Computed values

We ran r2SCAN on ZnV3C (Cmcm) and found that its elastic modulus c11 is 310 GPa, its elastic modulus c12 is 131 GPa, its elastic modulus c13 is 143 GPa, its elastic modulus c22 is 297 GPa, its elastic modulus c23 is 88.7 GPa and its elastic modulus c33 is 301 GPa.
When Rh6RuMg (P4/mmm) is calculated with r2SCAN, the elastic modulus c11 is 379 GPa, the elastic modulus c12 is 174 GPa, the elastic modulus c13 is 168 GPa, the elastic modulus c33 is 357 GPa, the elastic modulus c44 is 156 GPa and the elastic modulus c66 is 181 GPa.
When PdSeO3 (C2/m) is calculated with r2SCAN+rVV10, the elastic modulus c44 is 25.7 GPa, the elastic modulus c55 is 25.8 GPa, the elastic modulus c66 is 29.5 GPa, the elastic modulus c15 is -1.1 GPa, the elastic modulus c25 is 7.4 GPa and the elastic modulus c35 is -1.7 GPa.
When WFeZn2O6 (P1) is calculated with r2SCAN+U, the elastic modulus c45 is -0.3 GPa, the elastic modulus c46 is 6.8 GPa and the elastic modulus c56 is 0.8 GPa.
We ran r2SCAN+rVV10 on Bi2Ba2O2Te3 (C2/m) and found that its elastic modulus c44 is 20.6 GPa, its elastic modulus c55 is 23.7 GPa, its elastic modulus c66 is 21.7 GPa, its elastic modulus c15 is 5.0 GPa, its elastic modulus c25 is 4.6 GPa and its elastic modulus c35 is 4.8 GPa.
We ran r2SCAN on Cu4YSi2 (Cmmm) and found that its elastic modulus c11 is 234 GPa, its elastic modulus c12 is 110 GPa, its elastic modulus c13 is 46.1 GPa, its elastic modulus c22 is 194 GPa, its elastic modulus c23 is 106 GPa and its elastic modulus c33 is 229 GPa.
We ran r2SCAN on Nb3Ti2B6 (Cmmm) and found that its elastic modulus c11 is 571 GPa, its elastic modulus c12 is 98.2 GPa, its elastic modulus c13 is 148 GPa, its elastic modulus c22 is 536 GPa, its elastic modulus c23 is 130 GPa and its elastic modulus c33 is 478 GPa.
We ran r2SCAN on feldspar-type Ga2SrSi2O8 and found that its elastic modulus c44 is 14.9 GPa, its elastic modulus c55 is 40.2 GPa, its elastic modulus c66 is 16.2 GPa, its elastic modulus c15 is 10.0 GPa, its elastic modulus c25 is -16.2 GPa and its elastic modulus c35 is -2.3 GPa.
We ran r2SCAN on Mo4CuGd2KO16 (C2/c) and found that its elastic modulus c11 is 106 GPa, its elastic modulus c12 is 38.3 GPa, its elastic modulus c13 is 35.9 GPa, its elastic modulus c22 is 114 GPa, its elastic modulus c23 is 41.5 GPa and its elastic modulus c33 is 106 GPa.
When BaZnGaAl2 (I4mm) is calculated with r2SCAN, the elastic modulus c11 is 104 GPa, the elastic modulus c12 is 20.4 GPa, the elastic modulus c13 is 43.8 GPa, the elastic modulus c33 is 85.3 GPa, the elastic modulus c44 is 56.5 GPa and the elastic modulus c66 is 40.7 GPa.
We ran r2SCAN on K4Ge9O20 (I4_1/a) and found that its elastic modulus c16 is 3.8 GPa.
When Ag2SbTe5 (P-1) is calculated with r2SCAN+rVV10, the elastic modulus c45 is -0.2 GPa, the elastic modulus c46 is 0.0 GPa and the elastic modulus c56 is 0.0 GPa.
We ran r2SCAN on CaBa4B3N6 (Im-3m) and found that its elastic modulus c11 is 99.9 GPa, its elastic modulus c12 is 64.5 GPa and its elastic modulus c44 is 33.9 GPa.
We ran r2SCAN+rVV10 on BiCu3O8Se2I (Pmmn) and found that its elastic modulus c44 is 26.5 GPa, its elastic modulus c55 is 15.1 GPa and its elastic modulus c66 is 31.4 GPa.
When Mn2CuSn2 (Pmma) is calculated with r2SCAN, the elastic modulus c44 is 39.6 GPa, the elastic modulus c55 is 19.9 GPa and the elastic modulus c66 is 51.5 GPa.
We ran r2SCAN on Au2Pd2Mg3 (C2/m) and found that its elastic modulus c44 is 53.0 GPa, its elastic modulus c55 is 34.0 GPa, its elastic modulus c66 is 56.2 GPa, its elastic modulus c15 is -24.7 GPa, its elastic modulus c25 is 7.6 GPa and its elastic modulus c35 is 13.0 GPa.
We ran r2SCAN on AuBaF6 (P-1) and found that its elastic modulus c24 is 3.1 GPa, its elastic modulus c25 is 6.4 GPa, its elastic modulus c26 is 0.4 GPa, its elastic modulus c34 is 9.8 GPa, its elastic modulus c35 is 2.8 GPa and its elastic modulus c36 is 4.3 GPa.
We ran r2SCAN+rVV10 on GaMgAgTe3 (Cm) and found that its elastic modulus c46 is -4.8 GPa.
When Au3CuY4 (Pmm2) is calculated with r2SCAN, the elastic modulus c11 is 104 GPa, the elastic modulus c12 is 63.5 GPa, the elastic modulus c13 is 67.1 GPa, the elastic modulus c22 is 122 GPa, the elastic modulus c23 is 77.8 GPa and the elastic modulus c33 is 125 GPa.
We ran r2SCAN on Lu3Rh9Sn3Si2 (P-62m) and found that its elastic modulus c11 is 278 GPa, its elastic modulus c12 is 104 GPa, its elastic modulus c13 is 133 GPa, its elastic modulus c33 is 276 GPa and its elastic modulus c44 is 86.8 GPa.
We ran r2SCAN+rVV10 on C4H4CuN4O6 (Pmna) and found that its elastic modulus c44 is 20.2 GPa, its elastic modulus c55 is 5.4 GPa and its elastic modulus c66 is 6.8 GPa.
We ran r2SCAN on RuTa2Sc (Immm) and found that its elastic modulus c44 is 85.6 GPa, its elastic modulus c55 is 92.4 GPa and its elastic modulus c66 is 69.8 GPa.
We ran r2SCAN on NiAsS (Pmn2_1) and found that its elastic modulus c44 is 65.5 GPa, its elastic modulus c55 is 52.9 GPa and its elastic modulus c66 is 47.6 GPa.
We ran r2SCAN+rVV10 on Bi3Te2Se (P-3m1) and found that its elastic modulus c11 is 75.8 GPa, its elastic modulus c12 is 21.2 GPa, its elastic modulus c13 is 22.0 GPa, its elastic modulus c33 is 33.5 GPa, its elastic modulus c44 is 20.5 GPa and its elastic modulus c14 is 11.4 GPa.
We ran r2SCAN on AlTmSi (Cmcm) and found that its elastic modulus c11 is 200 GPa, its elastic modulus c12 is 67.3 GPa, its elastic modulus c13 is 40.5 GPa, its elastic modulus c22 is 179 GPa, its elastic modulus c23 is 40.1 GPa and its elastic modulus c33 is 217 GPa.
We ran r2SCAN+rVV10 on C22H16N2 (P-1) and found that its elastic modulus c45 is -3.6 GPa, its elastic modulus c46 is 10.8 GPa and its elastic modulus c56 is -9.2 GPa.
We ran r2SCAN+rVV10 on MnSnS4 (P2/m) and found that its elastic modulus c11 is 148 GPa, its elastic modulus c12 is 32.8 GPa, its elastic modulus c13 is 13.7 GPa, its elastic modulus c22 is 143 GPa, its elastic modulus c23 is 13.3 GPa and its elastic modulus c33 is 29.4 GPa.
We ran r2SCAN+rVV10 on C7H6N6O6 (P-1) and found that its elastic modulus c44 is 10.5 GPa, its elastic modulus c55 is 14.0 GPa, its elastic modulus c66 is 7.2 GPa, its elastic modulus c14 is 2.2 GPa, its elastic modulus c15 is 13.7 GPa and its elastic modulus c16 is 5.1 GPa.
When SnPd5Ca (P4/mmm) is calculated with r2SCAN, the elastic modulus c11 is 143 GPa, the elastic modulus c12 is 99.6 GPa, the elastic modulus c13 is 106 GPa, the elastic modulus c33 is 150 GPa, the elastic modulus c44 is 52.3 GPa and the elastic modulus c66 is 50.1 GPa.
We ran r2SCAN on RhSc2B6 (Pbam) and found that its elastic modulus c44 is 155 GPa, its elastic modulus c55 is 155 GPa and its elastic modulus c66 is 222 GPa.
We ran r2SCAN on SrCuIrO6 (C2) and found that its elastic modulus c11 is 164 GPa, its elastic modulus c12 is 76.8 GPa, its elastic modulus c13 is 60.9 GPa, its elastic modulus c22 is 177 GPa, its elastic modulus c23 is 54.6 GPa and its elastic modulus c33 is 99.2 GPa.
We ran r2SCAN+rVV10 on SbS8Cl3 (P-1) and found that its elastic modulus c44 is 5.1 GPa, its elastic modulus c55 is 6.8 GPa, its elastic modulus c66 is 7.0 GPa, its elastic modulus c14 is 1.1 GPa, its elastic modulus c15 is -0.2 GPa and its elastic modulus c16 is 1.1 GPa.